{"formula": "ZrGe5N8", "sg": "R-3m, no. 166", "xc": "GGA-PBE", "enthalpy of formation [eV/atom]": -0.2}
{"formula": "MgHgSe10", "sg": "C2/m, no. 12", "xc": "PBE+D3(BJ)", "enthalpy of formation [eV/atom]": 0.0}